1. Pt2 S1 Se3 (C2/m): PBE+D3(BJ) E_form -0.39 eV per atom
2. intermetallic Hf5Zr5Pt6 (Amm2): PET-MAD-S 1.6 (machine-learned potential) (remark: without LO-TO splitting) highest Γ-point phonon frequency 257 cm^-1
3. NbPtS4 (niobium platinum sulfide), 2D sheet, biaxial strain ε∥ = +4.8%: DFT-PBEsol workfunction 5.63 eV
4. Sn2Si4C5Ge (Pm): PET-OMAD-S (machine-learned potential) E_form 0.20 eV per atom